First-principles data

Calculations on Pt_4 cluster supported on a WSe2 monolayer (unreacted with the surface) with PBEsol (remark: the same calculation in r2SCAN+rVV10 missed its lab check) yield an energy of the heaped or upright form less the flat-lying form of -1.46 eV.